DFT results

HSE06 on r²SCAN geometries run on amorphous oxide with a metal composition of In:Ga:Zn = 4:2:3, O atom (bonded to 2 In and 1 Ga; 2.88 Å from the defect) at an O vacancy holding two H (charge 0; as two H on metals; the missing O was bonded to 3 In; nearest metals In at 2.0 Å, In at 2.2 Å, In at 2.3 Å, Ga at 3.0 Å and Zn at 3.1 Å) (remark: such values missed their lab check; a learned potential made the glass) finished: ¹⁷O quadrupole coupling C_Q (eQV_zz/h) = 4.80 MHz
HSE06 on r²SCAN geometries run on amorphous In-Ga-O with In:Ga = 1:1, O atom (bonded to 1 In and 2 Ga; 3.40 Å from the defect) at an O vacancy holding two H (charge 0; as two H on metals; the missing O was bonded to 2 In and 1 Ga; nearest metals Ga at 1.9 Å, In at 2.1 Å, In at 2.2 Å, Ga at 3.6 Å and In at 3.7 Å) (remark: such values missed their lab check; a learned potential made the glass) finished: ¹⁷O quadrupole coupling C_Q (eQV_zz/h) = 5.70 MHz
HSE06 on r²SCAN geometries run on InGaZnO4 in a low-density amorphous state at 5.53 g/cm³, O atom (bonded to 1 Ga and 2 Zn; 3.68 Å from the defect) at an O vacancy (charge 0; the missing O was bonded to 2 In and 1 Zn; nearest metals In at 1.6 Å, In at 1.9 Å, Zn at 3.4 Å, Zn at 3.4 Å and Zn at 3.5 Å) (remark: such values missed their lab check; a learned potential made the glass) finished: ¹⁷O quadrupole coupling C_Q (eQV_zz/h) = -4.88 MHz
r2SCAN run on amorphous In-Zn-O with In:Zn = 1:3, O atom (bonded to 1 In and 4 Zn; 3.32 Å from the defect) at an O vacancy holding one H (charge +1; as H on metal; the missing O was bonded to 1 In and 3 Zn; nearest metals Zn at 1.9 Å, Zn at 2.0 Å, In at 2.3 Å, Zn at 2.4 Å and Zn at 3.1 Å) (remark: such values missed their lab check; a learned potential made the glass) finished: ¹⁷O quadrupole coupling C_Q (eQV_zz/h) = 2.33 MHz, electric field gradient asymmetry parameter = 0.65
HSE06 on r²SCAN geometries run on amorphous oxide with a metal composition of In:Ga:Zn = 3:1:2, O atom (bonded to 3 In and 1 Zn; 3.57 Å from the defect) at interstitial H (charge -1; as a hydroxyl; nearest metals Zn at 2.2 Å, In at 2.4 Å, In at 2.6 Å, In at 2.7 Å and Ga at 3.0 Å) (remark: such values missed their lab check; a learned potential made the glass; metals trap two of the electrons, and in HSE06 such forms are almost never as stable as charge +1) finished: ¹⁷O quadrupole coupling C_Q (eQV_zz/h) = 2.52 MHz
LAK on r²SCAN geometries run on amorphous In-Ga-Zn oxide (In:Ga:Zn = 5:1:6), O atom (bonded to 4 Zn; 3.12 Å from the defect) at interstitial H (charge +1; as a hydroxyl; nearest metals Zn at 2.6 Å, Zn at 2.6 Å, In at 2.6 Å, Zn at 2.8 Å and Zn at 2.8 Å) (remark: such values missed their lab check; a learned potential made the glass; includes a lasting rearrangement of the glass) finished: ¹⁷O quadrupole coupling C_Q (eQV_zz/h) = -3.67 MHz
HSE06 on r²SCAN geometries run on amorphous Ga-Zn-O with Ga:Zn = 5:1, O atom (bonded to 2 Ga and 1 Zn; 3.20 Å from the defect) at interstitial H (charge -1; as a hydroxyl; nearest metals Ga at 2.5 Å, Ga at 2.6 Å, Ga at 2.6 Å, Ga at 2.7 Å and Ga at 2.8 Å) (remark: such values missed their lab check; a learned potential made the glass; metals trap two of the electrons, and in HSE06 such forms are almost never as stable as charge +1) finished: ¹⁷O quadrupole coupling C_Q (eQV_zz/h) = 5.28 MHz
r2SCAN run on amorphous oxide with a metal composition of In:Ga:Zn = 5:1:3, O atom (bonded to 3 In and 1 Zn; 2.68 Å from the defect) at an O vacancy holding one H (charge +1; as H on metal; the missing O was bonded to 3 In and 1 Zn; nearest metals Zn at 1.6 Å, In at 2.1 Å, In at 2.6 Å, Zn at 3.0 Å and In at 3.0 Å) (remark: such values missed their lab check; a learned potential made the glass) finished: ¹⁷O quadrupole coupling C_Q (eQV_zz/h) = 1.71 MHz, electric field gradient asymmetry parameter = 0.67